## α-GaN, nitrogen–manganese defect pair (Nᵢ–Mn_Ga), in its lowest form at each charge
r²SCAN results
remark: not checked against measurements
acceptor ionization energy (−/0): 2.08 eV
dε(0/-1)/dP, referenced to the VBM: 0 meV/GPa
pressure derivative of the (0/-1) level depth below the conduction-band minimum: 35 meV/GPa

## HCOOH adsorbed at the bare (0001) face of β-Si₃N₄, coverage 0.67 per nm², intact
r²SCAN+rVV10 results
remark: the surface is metastable, as it has a lower form; at best metastable, as a reacted form is lower in r2SCAN+rVV10
deformation energy of the surface: 1.06 eV
distortion energy of the adsorbate, E_dist,ads: 2.26 eV
ΔE_int of the deformed adsorbate and slab: -6.15 eV
change in nonlocal dispersion energy on adsorption: -0.25 eV
ΔZPVE upon adsorption: 0.10 eV
highest harmonic ν̃ of the adsorbate: 3590 cm⁻¹